We ran MACE-MPA-0 (machine-learned potential) on Ni at the Pd position (site 1 of 3) in ordered LaPd₂Ga₁.₅Al₀.₅ (C222, orthorhombic) (substituted fraction x = 1/12) (remark: doubtful) and found that its substitution energy is 0.72 eV.
We ran r²SCAN on Ir at the Co position in InCoSb (F4̄3m, cubic) (substituted fraction x = 1/8) and found that its substitution energy is -0.77 eV.